Calculated properties

scalar-relativistic r2SCAN predicts that a pair of neutral Pd and Hg atoms in vacuum (lowest electronic state found, the interaction energy over the bare nuclei's repulsion) (remark: not checked against measurements) has an interatomic screening function at 1.5 Å separation of 0.000979, an interatomic screening function at 1.6 Å separation of 0.000664, an interatomic screening function at 1.8 Å separation of 0.000276, an interatomic screening function at 2 Å separation of 8.44e-05, an interatomic screening function at 2.2 Å separation of -2.95e-06 and an interatomic screening function at 2.4 Å separation of -3.72e-05.
scalar-relativistic r2SCAN predicts that a pair of neutral Se and Ba atoms in vacuum (lowest electronic state found, the interaction energy over the bare nuclei's repulsion) (remark: not checked against measurements) has an interatomic screening function at 1.3 Å separation of 0.00346, an interatomic screening function at 1.4 Å separation of 0.00253, an interatomic screening function at 1.5 Å separation of 0.00183, an interatomic screening function at 1.6 Å separation of 0.00129, an interatomic screening function at 1.8 Å separation of 0.000541 and an interatomic screening function at 2 Å separation of 7.95e-05.
scalar-relativistic r2SCAN predicts that a pair of neutral K and I atoms in vacuum (lowest electronic state found, the interaction energy over the bare nuclei's repulsion) (remark: not checked against measurements) has an interatomic screening function at 1.2 Å separation of 0.00742, an interatomic screening function at 1.3 Å separation of 0.00560, an interatomic screening function at 1.4 Å separation of 0.00423, an interatomic screening function at 1.5 Å separation of 0.00322, an interatomic screening function at 1.6 Å separation of 0.00246 and an interatomic screening function at 1.8 Å separation of 0.00133.
scalar-relativistic r2SCAN predicts that a pair of neutral Ti and Lu atoms in vacuum (lowest electronic state found, the interaction energy over the bare nuclei's repulsion) (remark: not checked against measurements) has an interatomic screening function at 0.3 Å separation of 0.117, an interatomic screening function at 0.35 Å separation of 0.0911, an interatomic screening function at 0.4 Å separation of 0.0710, an interatomic screening function at 0.45 Å separation of 0.0554, an interatomic screening function at 0.5 Å separation of 0.0437 and an interatomic screening function at 0.6 Å separation of 0.0284.
scalar-relativistic r2SCAN gives a pair of neutral Mg and Cd atoms in vacuum (lowest electronic state found, the interaction energy over the bare nuclei's repulsion) (remark: not checked against measurements) an interatomic screening function at 0.2 Å separation of 0.251, an interatomic screening function at 0.25 Å separation of 0.192, an interatomic screening function at 0.3 Å separation of 0.152, an interatomic screening function at 0.35 Å separation of 0.124, an interatomic screening function at 0.4 Å separation of 0.101 and an interatomic screening function at 0.45 Å separation of 0.0821.
scalar-relativistic r2SCAN predicts that a pair of neutral Kr and Rb atoms in vacuum (lowest electronic state found, the interaction energy over the bare nuclei's repulsion) (remark: not checked against measurements) has an interatomic screening function at 0.7 Å separation of 0.0246, an interatomic screening function at 0.8 Å separation of 0.0177, an interatomic screening function at 0.9 Å separation of 0.0132, an interatomic screening function at 1 Å separation of 0.0100, an interatomic screening function at 1.1 Å separation of 0.00765 and an interatomic screening function at 1.2 Å separation of 0.00591.
scalar-relativistic r2SCAN gives a pair of neutral Mn and Hg atoms in vacuum (lowest electronic state found, the interaction energy over the bare nuclei's repulsion) (remark: not checked against measurements) an interatomic screening function at 0.7 Å separation of 0.0185, an interatomic screening function at 0.8 Å separation of 0.0123, an interatomic screening function at 0.9 Å separation of 0.00847, an interatomic screening function at 1 Å separation of 0.00596, an interatomic screening function at 1.1 Å separation of 0.00428 and an interatomic screening function at 1.2 Å separation of 0.00314.
scalar-relativistic r2SCAN predicts that a pair of neutral Ar and Zr atoms in vacuum (lowest electronic state found, the interaction energy over the bare nuclei's repulsion) (remark: not checked against measurements; r2SCAN's free Zr atom has a configuration that isn't the lowest in CCSD(T)) has an interatomic screening function at 2.8 Å separation of 1.79e-05 and an interatomic screening function at 3 Å separation of 2.62e-06.
scalar-relativistic r2SCAN gives a pair of neutral Tc and Tl atoms in vacuum (lowest electronic state found, the interaction energy over the bare nuclei's repulsion) (remark: not checked against measurements) an interatomic screening function at 0.4 Å separation of 0.0630, an interatomic screening function at 0.45 Å separation of 0.0494, an interatomic screening function at 0.5 Å separation of 0.0393, an interatomic screening function at 0.6 Å separation of 0.0260, an interatomic screening function at 0.7 Å separation of 0.0177 and an interatomic screening function at 0.8 Å separation of 0.0119.
scalar-relativistic r2SCAN gives a pair of neutral Co and Ta atoms in vacuum (lowest electronic state found, the interaction energy over the bare nuclei's repulsion) (remark: not checked against measurements; r2SCAN's free Co atom has a configuration that isn't the lowest in CCSD(T); lacks spin-orbit coupling, which matters here) an interatomic screening function at 1.6 Å separation of 3.65e-05, an interatomic screening function at 1.8 Å separation of -0.000144 and an interatomic screening function at 2 Å separation of -0.000194.
scalar-relativistic r2SCAN predicts that a pair of neutral H and Pd atoms in vacuum (lowest electronic state found, the interaction energy over the bare nuclei's repulsion) (remark: not checked against measurements) has an interatomic screening function at 0.25 Å separation of 0.227, an interatomic screening function at 0.3 Å separation of 0.187, an interatomic screening function at 0.35 Å separation of 0.153, an interatomic screening function at 0.4 Å separation of 0.123, an interatomic screening function at 0.45 Å separation of 0.0990 and an interatomic screening function at 0.5 Å separation of 0.0791.
scalar-relativistic r2SCAN predicts that a neutral Sn atom interacting with a second neutral Sn atom in vacuum (lowest electronic state found, the interaction energy over the bare nuclei's repulsion) (remark: not checked against measurements) has an interatomic screening function at 0.8 Å separation of 0.0157, an interatomic screening function at 0.9 Å separation of 0.0113, an interatomic screening function at 1 Å separation of 0.00799, an interatomic screening function at 1.1 Å separation of 0.00557, an interatomic screening function at 1.2 Å separation of 0.00386 and an interatomic screening function at 1.3 Å separation of 0.00268.